First-principles data

WN [P6₃mc] (+3% biaxial strain parallel to (0001)) was studied in LDA, where its electronic density of states near the Fermi level (within about 0.2 eV) equals 0.703 states/eV per atom and its ⟨v_F⟩ equals 3.711 10⁵ m/s.
CsAuF₂ [R3̄m] (fixed CsAgF₂ cell) was studied in LDA, where its calculated smallest direct gap equals 0.280 eV.
An atomically thin sheet of Hf₂S₂SeTe (-2.4% in-plane biaxial strain) was studied in PBE (remark: doubtful), where its vacuum work function equals 5.0 eV.
Within PET-OMat-S (machine-learned potential), Ti₃Mo₃Al₂C₄ [P3m1] is found to have a cell volume per atom of 13 Å3/atom.
Within PBE+D3(BJ), AsSbSTe₂ [R3m] is found to have a lowest Γ-point phonon frequency excluding acoustic modes (imaginary reported as negative) of -46.96 cm⁻¹.
Sc₃AlN₄ [Cmmm] was studied in LDA (remark: without LO-TO splitting), where its highest phonon wavenumber at q = 0 (without LO–TO splitting) equals 709 cm⁻¹.
CoAg₃Cu₂Sn₆ [P3̄m1] was studied in PBEsol, where its lattice parameter a equals 4.150 Å, its cell parameter along the c axis equals 16.02 Å, its ρ_calc equals 8.492 g/cc and its average nearest-neighbor distance equals 2.639 Å.
GaSbO₄ [P3₁21] was studied in SevenNet-l3i5 (machine-learned potential), where its Hill shear modulus equals 12.25 GPa, its Young's modulus E in the Hill approximation equals 30.91 GPa, its elastic constant C11 equals 31.38 GPa, its elastic constant C12 equals 14.08 GPa, its elastic constant C13 equals 13.25 GPa and its elastic constant C33 equals 56.36 GPa.